Simulation summary

## rhombohedral GeSbTe3 (R-3)
HSE06+D3 results
highest Γ-point phonon frequency without LO–TO splitting (HSE06): 303 cm^-1
strongest IR line intensity normalized to the sum of all IR intensities, calculated with HSE06: 52 %
maximum IR mode intensity calculated with HSE06: 972 km/mol per formula unit
volume-normalised total infrared band strength at the HSE06 level: 12.43 km/mol per Å³
wavenumber of the most intense infrared band calculated with HSE06: 87 cm^-1

## tetragonal ZrHf3O8 (I-42m)
HSE06 results
highest Γ-point phonon frequency without LO–TO splitting (HSE06): 721 cm^-1
maximum IR mode intensity calculated with HSE06: 5747 km/mol per formula unit
volume-normalised total infrared band strength at the HSE06 level: 96.51 km/mol per Å³
strongest IR line intensity normalized to the sum of all IR intensities, calculated with HSE06: 45 %
wavenumber of the most intense infrared band calculated with HSE06: 456 cm^-1